Computed values

We ran vdW-DF2 on SnSb4Se7 (P-3m1, No. 164) and found that its theoretical VBM–CBM gap is 0.18 eV.